We ran GGA-PBEsol on Sr4Ti3O10 in the Ruddlesden-Popper structure ((001) film at 0% biaxial strain, space group Cmce) (remark: not checked against measurements) and found that its calculated band gap is 1.88 eV.
We ran HSE06 on r2SCAN+rVV10 geometries on t-Hf0.5Zr0.5O2:Sc (P42/nmc) with 6.25% Sc on the cation sublattice and 1.56% charge-compensating V_O on the O sublattice (Hf15Zr15Sc2O63 SQS supercell, one configuration, matched to the polar phase's (111) plane at -2% biaxial strain, own lowest-energy orientation) (remark: not checked against measurements; the tetragonal cell is distorted, and is tetragonal only on average) and found that its calculated band gap (counting any defect levels) is 5.49 eV.
When brookite TiO2 with 2 La for Ti and 1 O vacancy in 8 formula units (lowest arrangement found, stress-free, space group P1) is calculated with HSE06 on r2SCAN+rVV10 geometries (remark: not checked against measurements; the brookite cell is probably only metastable; the brookite cell is partly reconstructed; the brookite cell's phonons weren't tested), the calculated band gap is 4.44 eV.
When polar orthorhombic (Pca21) Hf0.5Zr0.5O2 with Ce on 12.5% of the cation sites ((001) film at +2% biaxial strain, one quasi-random Hf14Zr14Ce4O64 cell) is calculated with HSE06 on r2SCAN+rVV10 geometries (remark: not checked against measurements), the calculated band gap (counting any defect levels) is 3.74 eV.
When a 4-monolayer-thick WSe2 film stacked AbA/BcB/AbA/BcB from bottom to top (atomic planes listed from the bottom, A/B/C for anions and a/b/c for cations) is calculated with rev-vdW-DF2 with spin-orbit coupling (remark: not checked against measurements), the calculated band gap is 0.94 eV.
When Ga,F-codoped monoclinic ZrO2 (P21/c) with Ga on 3.12% of cation sites and F on 1.56% of anion sites (no applied stress, one SQS realization with cell contents Zr31GaO63F) is calculated with GGA-PBEsol (remark: not checked against measurements), the calculated band gap (counting any defect levels) is 3.57 eV.
We ran HSE06 on r2SCAN+rVV10 geometries on the 180° polarization domain wall on (31-40) in wurtzite-structure LiI (kinked IDB*, kink spacing 3½ cells, migrating by kink motion) (remark: not checked against measurements; small changes of the gap are unreliable) and found that its calculated band gap (of a single domain, on the supercell's k-mesh) is 5.41 eV, its calculated band gap (with the walls, on the supercell's k-mesh) is 5.38 eV, its ΔE_VBM relative to a single domain is 0.03 eV and its conduction-band edge shift relative to a single domain is 0.00 eV.
When h-BN-like GaN with 8.33% La substitution on the cation sublattice, layers constrained to be planar (pinned to the wurtzite polymorph's (0001) surface mesh, biaxial in-plane strain of -1%, cation disorder from a single Ga44La4N48 SQS) is calculated with GGA-PBEsol (remark: the same calculation in HSE06 missed its lab check), the calculated band gap (counting any defect levels) is 1.25 eV.
When a stack of MoS2, MoS2 and WS2 (bottom to top) in AbA BaB AcA stacking (sites lettered from the bottom, anions in capitals, strained to a common lattice) is calculated with HSE06 on r2SCAN+rVV10 geometries (remark: not checked against measurements), the calculated band gap is 1.53 eV.
When La–Ti co-doped polar o-phase HfO2 (Pca2_1) with La on 12.5% and Ti on 6.25% of cation sites, compensated by vacancies on 3.12% of O sites (0 GPa, one Hf26La4Ti2O62 quasirandom supercell, lowest of the unconstrained ferroelectric switching paths found, 32 formula units) is calculated with HSE06 on r2SCAN+rVV10 geometries (remark: the polar phase is strongly distorted), the calculated band gap (at the transition state) is 4.66 eV.
When polar orthorhombic (Pca21) ZrO2 with Ce on 6.25% of the cation sites (clamped to the polar phase's (001) plane at 0% biaxial strain, in its own lowest orientation, one quasi-random Zr30Ce2O64 cell) is calculated with r2SCAN+rVV10 (remark: not checked against measurements), the calculated band gap (counting any defect levels) is 2.37 eV.
We ran DFT-LDA on the tetragonal polymorph of ZrO2 (P42/nmc) (pinned to the (101) surface mesh of the polar phase at -3% biaxial strain, own lowest-energy film orientation) (remark: not checked against measurements) and found that its calculated band gap is 3.96 eV.
We ran DD-PBE0 on r2SCAN+rVV10 geometries on dysprosium aluminate [Pnma] (remark: 4f levels left out) and found that its calculated band gap is 8.09 eV.
We ran HSE06 on r2SCAN+rVV10 geometries on polar orthorhombic Hf0.5Zr0.5O2 with Sn substituting for 6.25% of the cations ((001) film, biaxial strain ε = +2%, one quasi-random cation arrangement in a Hf15Zr15Sn2O64 cell) (remark: not checked against measurements) and found that its calculated band gap (counting any defect levels) is 5.41 eV.
When antipolar HfO2 (orthorhombic, Pbca, No. 61) with cation-site occupancies of 6.25% Gd and 6.25% Sc and a compensating O-site vacancy fraction of 3.12% (no applied stress, one SQS realization with cell contents Hf28Gd2Sc2O62) is calculated with DFT-LDA (remark: not checked against measurements; 4f levels left out), the calculated band gap (counting any defect levels) is 3.89 eV.
When a 5-layer stack of MoS2 in AbA BcB CaC BcB CbC stacking (atomic planes listed from the bottom, A/B/C for anions and a/b/c for cations) is calculated with HSE06 on r2SCAN+rVV10 geometries (remark: not checked against measurements), the calculated band gap is 1.47 eV.
We ran r2SCAN meta-GGA on Li-In co-doped wurtzite ZnO with 4.17% Li and 4.17% In on the cation sites (no applied stress, one SQS realization with cell contents Zn44Li2In2O48) (remark: the same calculation in HSE06 missed its lab check) and found that its calculated band gap (counting any defect levels) is 1.15 eV.
When P42/nmc-phase Hf0.5Zr0.5O2 with 3.12% Gd and 3.12% Ga cation substitution, compensated by vacancies on 1.56% of the O sites (no applied stress, one SQS realization with cell contents Hf15Zr15GdGaO63) is calculated with HSE06 hybrid DFT (remark: not checked against measurements; the tetragonal cell is distorted, and is tetragonal only on average; 4f levels left out), the calculated band gap (counting any defect levels) is 5.76 eV.
When Sr-Si co-doped wurtzite AlN with 8.33% Sr and 8.33% Si on the cation sites (no applied stress, one SQS realization with cell contents Al40Sr4Si4N48) is calculated with HSE06 hybrid DFT (remark: this method missed its lab check), the calculated band gap (counting any defect levels) is 4.13 eV.
When rutile TiO2 with 2 Ti replaced by Zr in a supercell of 8 formula units (single quasirandom supercell with P1 symmetry at zero stress) is calculated with GGA-PBEsol (remark: not checked against measurements), the calculated band gap is 2.18 eV.
When antipolar ZrO2 (orthorhombic, Pbca, No. 61) with cation-site occupancies of 6.25% La and 3.12% Si and a compensating O-site vacancy fraction of 1.56% (no applied stress, one SQS realization with cell contents Zr29La2SiO63) is calculated with r2SCAN+rVV10 (remark: not checked against measurements), the calculated band gap (counting any defect levels) is 4.11 eV.
We ran HSE06 on r2SCAN+rVV10 geometries on Fe-doped Pbcn HfO2 (6.25 cat.% Fe) with compensating O vacancies on 1.56% of O sites (no applied stress, one SQS realization with cell contents Hf30Fe2O63) (remark: not checked against measurements) and found that its calculated band gap (counting any defect levels) is 3.97 eV.
We ran HSE06 on r2SCAN+rVV10 geometries on polar orthorhombic ZrO2 (space group 29) with cation-site Mn at 3.12% and compensating O vacancies on 1.56% of the O sublattice (mechanically free, single SQS configuration Zr31MnO63, uniform polarization flip, spacer layers turn polar and polar layers turn into spacers) and found that its calculated band gap (at the transition state) is 3.93 eV.
We ran HSE06 on r2SCAN+rVV10 geometries on a superlattice of alternating (111) layers of perovskite SrTiO3 and CaZrO3 (3 and 1 cation planes in turn, stress-free, space group R3) (remark: not checked against measurements) and found that its calculated band gap is 4.15 eV.